DFT results

| compound | case | functional | remark | Arrhenius parameter Ea of molecular desorption at 250 °C [eV] | lg(A/s⁻¹) for desorption of the undissociated molecule, T = 250 °C | common logarithm of k_des in s⁻¹ for the molecularly adsorbed species leaving intact at 150 °C | common logarithm of k_des in s⁻¹ for the molecularly adsorbed species leaving intact at 250 °C | common logarithm of k_des in s⁻¹ for the molecularly adsorbed species leaving intact at 350 °C |
|---|---|---|---|---|---|---|---|---|
| bare Cu(111) | RuO4 adsorbed on a full inhibitor layer of HCOOH (bound by HCOOH → CHO2* + ½ H2; 6.7 per nm²), less one molecule per cell,, 1.48 nm² cell | transition-state theory on r2SCAN+rVV10 | not checked against measurements; with estimated vibrations | 2.50 | 17.0 | -12.8 | -7.0 | -3.2 |
| a-TiO₂ slab with 4.1 surface OH per nm² | bis(ethylcyclopentadienyl)ruthenium adsorbed on a full inhibitor layer of ethanol (bound by EtOH + OH* → C2H5O* + H2O; 4.1 per nm²), less one molecule per cell,, 1.46 nm² cell | transition-state theory on r2SCAN+rVV10 | not checked against measurements; one patch of a glass that a learned potential made; with estimated vibrations | 0.68 | 18.2 | 10.1 | 11.7 | 12.7 |